single Pb atom inserted into an amorphous SiN:H network with 20 at.% H, total cell charge 0, mean over cells of the lowest-energy site by DFT (r2SCAN) (remark: this method missed its lab check; the glass is a bond-switching model; the guest binds to a flaw of the glass in some cells) -> nearest-neighbour distance from Pb 2.21 Å